With DD-RSH-CAM, we obtain for a Mo substitutional on Al ($\mathrm{Mo_{Al}}$) in wurtzite aluminum nitride (P6$_{3}$mc) a shortest Mo–N bond length, q = 0 of 2.05 Å, a displacement of Mo from the lattice site in charge state 0 of 0.14 Å, a shortest Mo–N bond length, q = -1 of 2.11 Å, a displacement of Mo from the lattice site in charge state -1 of 0.09 Å, a shortest Mo–N bond length, q = -2 of 2.18 Å and a displacement of Mo from the lattice site in charge state -2 of 0.17 Å.
Calculations on a Mo substitutional on Ga ($\mathrm{Mo_{Ga}}$) in ordered Ga$_{0.125}$Al$_{0.875}$N (Cm) (alloy with an ordered atomic arrangement) with r2SCAN meta-GGA yield a shortest Mo–N bond length, q = +3 of 1.88 Å, a displacement of Mo from the lattice site in charge state +3 of 0.04 Å, a shortest Mo–N bond length, q = +2 of 1.91 Å, a displacement of Mo from the lattice site in charge state +2 of 0.09 Å, a shortest Mo–N bond length, q = +1 of 1.99 Å and a displacement of Mo from the lattice site in charge state +1 of 0.15 Å.
Calculations on Mo in an interstitial position ($\mathrm{Mo_{i}}$) in YAl$_{3}$N$_{4}$ (Cm) (alloy with an ordered atomic arrangement) with r2SCAN meta-GGA (remark: this charge state isn't settled) yield a shortest Mo–N bond length, q = +6 of 1.83 Å, a shortest Mo–N bond length, q = +4 of 1.86 Å, a shortest Mo–N bond length, q = +3 of 2.18 Å, a shortest Mo–N bond length, q = +2 of 2.25 Å, a shortest Mo–N bond length, q = +1 of 2.34 Å and a shortest Mo–N bond length, q = -1 of 1.90 Å.